{"compound": "monoclinic Ba₂CuNiO₄", "space_group": "C2/m, no. 12", "method": "hybrid DFT (HSE06)", "volume [Å³/atom]": 16.0}
{"compound": "half-Heusler ScRhTe", "method": "DFT (r2SCAN)", "remark": "without LO-TO splitting", "highest zone-center phonon [cm-1]": 226}
{"compound": "hexagonal AgLa₂C₃O₉F", "space_group": "P6̄m2, no. 187", "method": "EV93", "electron effective mass [m_e]": 1.12}
{"compound": "orthorhombic TaGa", "space_group": "Cmcm, no. 63", "method": "DFT (r2SCAN)", "lowest optical phonon at the zone centre (negative if imaginary) [cm⁻¹]": 79.61}
{"compound": "tetragonal TaPd₂Pt", "space_group": "P4/mmm, no. 123", "method": "MACE-MPA-0 (machine-learned potential)", "elastic constant C44 [GPa]": 69.90, "Poisson's ratio (Hill average)": 0.336, "longitudinal speed of sound in a polycrystal [km/s]": 4.457, "transverse speed of sound in a polycrystal [km/s]": 2.216, "elastic Debye temperature [K]": 295.3}
{"compound": "Hf2Ta2CN3", "space_group": "P4mm", "method": "vdW-DF3-opt2", "density of states within about 0.2 eV of the Fermi level [states/eV per atom]": 0.324}
{"compound": "orthorhombic ZrRuAuZn", "space_group": "Pmmm, no. 47", "method": "hybrid DFT (HSE06)", "formation energy [eV/atom]": -0.43}
{"compound": "cubic copper(I) arsenide", "space_group": "Pm3̄m, no. 221", "method": "DFT (PBEsol)", "remark": "without LO-TO splitting", "highest zone-center phonon [cm-1]": 344}
{"compound": "orthorhombic BaSrSnO₄", "space_group": "Cmcm, no. 63", "method": "DFT (r2SCAN)", "remark": "without LO-TO splitting", "highest zone-center phonon [cm-1]": 752}
{"compound": "rhombohedral Sn₃TeSe₈", "space_group": "R3̄m, no. 166", "system": "[112̄0]–[0001] shear strain: +0.75%", "method": "HSE06+D3(BJ)", "remark": "doubtful: the gap is so narrow that the bands may be crossed or inverted", "computed smallest direct gap [eV]": 0.967}
{"compound": "AgCuF6", "space_group": "P312", "system": "+1.2% shear strain between [11-20] and [1-100]", "method": "DFT (r2SCAN)", "lowest optical phonon at the zone centre (negative if imaginary) [cm⁻¹]": 137.2}
{"compound": "monoclinic CsRbAuSb", "space_group": "P2₁/m, no. 11", "system": "cell parameters taken from CsRbAgSb", "method": "hybrid DFT (HSE06)", "computed band gap [eV]": 1.54}
{"compound": "hexagonal CsRbLa₂O₄", "space_group": "P6̄m2, no. 187", "method": "PET-OMat-S+D3(BJ) (machine-learned potential)", "remark": "without LO-TO splitting", "highest zone-center phonon [cm-1]": 427}
{"compound": "cubic Sc₆SiGeC₂", "space_group": "Fm3̄m, no. 225", "system": "+1.6% equibiaxial strain in (001)", "method": "DFT (r2SCAN)", "volume [Å³/atom]": 17.8}
{"compound": "rhombohedral MgSiSe₃", "space_group": "R3̄, no. 148", "method": "hybrid DFT (HSE06)", "computed smallest direct gap [eV]": 1.836}
{"compound": "trigonal Hf₂PtSSe₅", "space_group": "P3m1, no. 156", "system": "at 4 GPa", "method": "DFT (r2SCAN)", "density of states within about 0.2 eV of the Fermi level [states/eV per atom]": 0.055}